Computed values

N (interstitial) at a grain boundary in NiAl (CsCl prototype, symmetric tilt, Σ5 (210)[001]), 5.45 solutes per nm² of boundary
functional: r2SCAN
remark: the solute changed the boundary's structure
minimum N-Al internuclear distance: 1.87 Å
minimum N-Ni internuclear distance: 2.02 Å
Q_Bader of solute N: -2.40 e
expansion normal to the boundary relative to the clean boundary: 0.17 Å

copper dialuminide (CuAl2) (I4/mcm), N interstitial, most stable position, N coordination: 4 Al
functional: r2SCAN
shortest nitrogen-aluminum distance: 1.89 Å
separation of the nitrogen atom from the closest ideal N-neighboring aluminum lattice site: 1.81 Å